CaMnF4 in C2/c / r2SCAN+U / mean spins with what they induce (Mn) 5 μB
Sr3Ca2P3O12F in #1 / r²SCAN / elastic constant (C24) 1.8 GPa / elastic constant (C25) 0.8 GPa / elastic constant (C26) -1.2 GPa / elastic constant (C34) 0.7 GPa / elastic constant (C35) -1.3 GPa / elastic constant (C36) 0.6 GPa
GaCuFe2 in #123 / r²SCAN / absorption of a small sphere in water (400 to 700 nm) 20 μm²/μm³ / absorption of a small sphere in water (700 to 1350 nm) 5.5 μm²/μm³
ZnBiF5 in #15 / HSE06 / theoretical band gap 5.40 eV
NaOH·H2O in #61 / r2SCAN+rVV10 / formation energy -1.30 eV/atom [measured: formation enthalpy = -732.7 kJ/mol for NaOH(H2O) (298 K)]
Rb2InSnBr5 in Cmc21 / r2SCAN+rVV10 / formation energy -1.31 eV/atom
BaSrCu4Si2 in P-6m2 / r²SCAN / states at the Fermi level 0.42 per eV per atom
ZnVY2N in #123 / r²SCAN / site moments (V) 1.50 μB / site moments (Zn) -0.10 μB / site moments (N) -0.14 μB
GaZn2Cu8 in #12 / r²SCAN / formation energy -0.08 eV/atom
orthorhombic cobalt diantimonide / r²SCAN / states at the Fermi level per eV per atom of its element (Co 3d) 0.46 / states at the Fermi level per eV per atom of its element (Sb 5s) 0.016 / states at the Fermi level per eV per atom of its element (Sb 5p) 0.16
Ga2CuPtTi2 in #187 / r²SCAN / field gradient Vzz (Ti) -5.46 ×10²¹ V/m² / field gradient's asymmetry (Ti) 0.00 / quadrupole coupling size (Ti) 32.6 MHz / highest NQR line (Ti) 6.99 MHz / field gradient Vzz (Cu) 2.88 ×10²¹ V/m² / field gradient's asymmetry (Cu) 0.00
PaSe2I2 in #12 / r2SCAN+rVV10 / magnetic moment 0.20 μB/atom